calomel (HgCl) by HSE06+D3 => theoretical band gap 3.48 eV; vs measured: band gap = 3.5 eV
monoclinic Ga3IrTeS2 (Cm) by DFT-HSE06 => theoretical band gap 1.97 eV
rhombohedral BiScO3 (R3m) by DFT-r2SCAN => theoretical band gap 3.41 eV
PrPdIn (P-62m) by r2SCAN+rVV10 (remark: 4f levels left out) => theoretical band gap 0.00 eV